According to DD-RSH-CAM, interstitial F in Al2SbAs (P-4m2) (an ordered alloy) has a d$_{min}$(F–Al), q = +1 of 1.74 angstrom, a d$_{min}$(F–Al), q = 0 of 1.85 angstrom and a d$_{min}$(F–Al), q = -1 of 1.93 angstrom.